Calculated properties

crystal & case & method & remark & result \\
\hline
SiH3CH3_ad → CH3_ad + SiH3_ad on Br-precovered Mo3Si(110) (Si-term., 7.4 Br_ad/nm²) & slab area 1.35 × 10⁻¹⁴ cm² per cell & harmonic transition-state theory on rev-vdW-DF2 & this method missed its lab check on clean surfaces' barriers; the layer rearranges into a higher form than its reference, and a lower one may exist; an adsorbed state may be short-lived & log10 of the reverse rate coefficient in s⁻¹ per surface site at 300 °C, for unit coverages of the reacting species 12.6 \\
elementary step SiHCl3* → SiHCl2* + Cl* on tetragonal MoSi2(112) (Si termination) with C6H6 pre-adsorbed at 1.8 per nm² & slab area 1.65 × 10⁻¹⁴ cm² per cell & harmonic transition-state theory on optB88-vdW//rev-vdW-DF2 & the same calculation in rev-vdW-DF2 missed its lab check on clean surfaces' barriers; an adsorbed state may be short-lived; a lower path may have been missed; the saddle is mainly another motion than the bond's breaking & log10 of the reverse rate coefficient in s⁻¹ per surface site at 300 °C, for unit coverages of the reacting species 0.4 \\
reaction Ru(EtCp)(dmpd)* + H* → Ru(EtCp)* + Hdmpd* on Ru(10-15) & Hdmpd: 2,4-dimethyl-1,3-pentadiene, dmpd: 2,4-dimethylpentadienyl & harmonic transition-state theory on RPBE//rev-vdW-DF2 & an adsorbate's ring lies on the surface, and has nearly left its metal; the barrier may be far too high, as the path may not begin at the reactant's lowest pose; only an estimate, as no saddle converged & log10 of the reverse rate coefficient in s⁻¹ per surface site at 300 °C, for unit coverages of the reacting species -16.9 \\
the reaction Ni(CO)4* → Ni(CO)3* + CO* on Al/Ni-terminated NiAl(110) & - & harmonic transition-state theory on optB88-vdW//rev-vdW-DF2 & the same calculation in rev-vdW-DF2 missed its lab check on barriers; no saddle was found on the path & log10 of the reverse rate coefficient in s⁻¹ per surface site at 300 °C, for unit coverages of the reacting species 9.8; log10 of the reactive uptake coefficient per gas-surface collision at T = 300 °C 0.0 \\